At the rev-vdW-DF2//r2SCAN+rVV10 level, trihydrido(trimethylamine)aluminium adsorbed on a full inhibitor layer of aniline (bound by aniline → C6H6N* + ½ H2; 1.9 per nm²), less one molecule per cell, on Ru (0001), bare (supercell area of 1.57 nm²) (remark: not checked against measurements) shows an E_ads of the molecule (negative = bound) of -3.73 eV.
According to optB88-vdW//r2SCAN+rVV10, H2O adsorbed on a full inhibitor layer of butylphosphonic acid (bound by BuPO3H2 → PC4H10O3* + ½ H2; 5.4 per nm²) on Cu (111), bare (supercell area of 1.48 nm²) (remark: r2SCAN+rVV10 missed its lab check on layers' densities and losses; includes a rearrangement of the surface) has an E_ads of the molecule (negative = bound) of 0.03 eV.
At the rev-vdW-DF2//r2SCAN+rVV10 level, trimethoxy(propyl)silane adsorbed on a-HfO2 slab with 6.7 surface OH per nm² (supercell area of 1.19 nm²) (remark: not checked against measurements; one patch of a glass that a learned potential made) shows an E_ads of the molecule (negative = bound) of -1.20 eV.
According to HSE06-D3(BJ)//r2SCAN+rVV10, (dimethylamino)dimethyl(octyl)silane adsorbed on amorphous Si3N4, surface groups: 4.3 NH2/nm² + 4.3 NH/nm² (supercell area of 2.33 nm²) (remark: not checked against measurements; one patch of a glass that a learned potential made; the slab has a lower form) has an E_ads of the molecule (negative = bound) of -1.24 eV.
According to r2SCAN+rVV10, bis(ethylcyclopentadienyl)ruthenium adsorbed on a full inhibitor layer of 1,2,4-triazole (bound by triazole → C2H2N3* + ½ H2; 5.6 per nm²) on clean TiN(100) surface (supercell area of 1.78 nm²) (remark: not checked against measurements) has an E_ads of the molecule (negative = bound) of -1.00 eV.
At the r2SCAN+rVV10 level, H2 adsorbed on a full inhibitor layer of butanethiol (bound by BuSH + OH* → C4H9S* + H2O; 3.0 per nm²) on hydroxylated (-111) surface of monoclinic ZrO2, with 4.5 bridging OH groups per nm² (supercell area of 1.33 nm²) (remark: this method missed its lab check on layers' densities and losses; the reference surface relaxed to a lower form) shows an E_ads of the molecule (negative = bound) of -0.11 eV.
At the HSE06-D3(BJ)//r2SCAN+rVV10 level, tetrakis(ethylmethylamido)hafnium adsorbed on a-SiO2 slab with 4.1 surface OH per nm² (supercell area of 1.45 nm²) (remark: not checked against measurements; one patch of a glass that a learned potential made; the slab has a lower form) shows an E_ads of the molecule (negative = bound) of -1.48 eV.
According to rev-vdW-DF2//r2SCAN+rVV10, bis(cyclopentadienyl)ruthenium adsorbed on a-Ta2O5 slab with 4.7 surface OH per nm² (supercell area of 1.27 nm²) (remark: not checked against measurements; one patch of a glass that a learned potential made; the slab has a lower form) has an E_ads of the molecule (negative = bound) of -0.96 eV.
At the r2SCAN+rVV10 level, bis(ethylcyclopentadienyl)ruthenium adsorbed on a full inhibitor layer of ethanol (bound by EtOH → C2H5O* + ½ H2; 5.9 per nm²) on Mo (110), bare (supercell area of 1.54 nm²) (remark: not checked against measurements) shows an E_ads of the molecule (negative = bound) of -0.69 eV.
According to ωB97M-V//r2SCAN+rVV10, bis(tert-butylimido)bis(dimethylamido)molybdenum adsorbed on a full inhibitor layer of aniline (bound by aniline + OH* → C6H6N* + H2O; 4.5 per nm²) on a-Al2O3 slab with 7.2 surface OH per nm² (supercell area of 1.11 nm²) (remark: not checked against measurements; crowded by its periodic images; one patch of a glass that a learned potential made; the slab has a lower form) has an E_ads of the molecule (negative = bound) of -0.94 eV.
At the rev-vdW-DF2//r2SCAN+rVV10 level, bis(cyclopentadienyl)dimethylhafnium adsorbed on a full inhibitor layer of 3-hexyne (bound by hexyne → C6H9* + ½ H2; 3.4 per nm²) on W (110), bare (supercell area of 1.48 nm²) (remark: not checked against measurements) shows an E_ads of the molecule (negative = bound) of -0.52 eV.
According to r2SCAN+rVV10, bis(ethylcyclopentadienyl)ruthenium adsorbed on a full inhibitor layer of (dimethylamino)trimethylsilane (bound by SiMe3(NMe2) + H* → SiC3H9* + C2H7N; 2.5 per nm²), less one molecule per cell, on amorphous-like RuO2 layer on Ru(0001) with 3.8 surface OH per nm² (modelling Ru's native oxide) (supercell area of 1.57 nm²) (remark: not checked against measurements; one patch of a glass that a learned potential made) has an E_ads of the molecule (negative = bound) of -0.90 eV.
At the r2SCAN+rVV10 level, Si2H6 adsorbed on Si0.5Ge0.5(100)-2×1 surface with one hydrogen atom bonded to each end of every dimer (supercell area of 1.22 nm²) (remark: not checked against measurements; one random arrangement of the alloy) shows an E_ads of the molecule (negative = bound) of -0.36 eV.
According to rev-vdW-DF2//r2SCAN+rVV10, bis(cyclopentadienyl)dihydridomolybdenum adsorbed on Pt (111), bare (supercell area of 1.07 nm²) (remark: this method missed its lab check on desorption; its electronic state is in doubt; the adsorbed molecule has a nearly broken bond) has an E_ads of the molecule (negative = bound) of -2.82 eV.